When Li$_2$V$_3$F$_8$ [R$\bar{3}$m] is calculated with r2SCAN+rVV10, the net magnetization is 0.00 Bohr magnetons per atom.